DFT results

| crystal | symmetry | case | method | (1+/1-) thermodynamic transition level above the valence band edge [eV] | (1+/1-) thermodynamic transition level below the conduction band edge [eV] |
|---|---|---|---|---|---|
| NaLuS2 | R-3m, no. 166 | H interstitial defect | HSE06 hybrid DFT | 2.12 | 1.15 |